Computed values

Experiment gives Cu2CdGeS4 (wurtz-stannite, Pmn21) a band gap of 2.0 eV (300 K, average or recommended value). With HSE06, we obtain for kesterite Cu₂CdGeS₄ a calculated band gap of 1.76 eV.
With PBEsol, quasi-harmonic to first order, we obtain for ThNi₈BeSi₄ (I4/mcm, tetragonal) an average linear thermal expansion coefficient at 300 K (PBEsol) of 10.0 ppm/K, an average αL (PBEsol, 300–1000 K) of 11.0 ppm/K, a mode-averaged Grüneisen parameter at 300 K calculated with the PBEsol functional of 1.90 and an αV BT (300 K, PBEsol) of 5.91 MPa/K.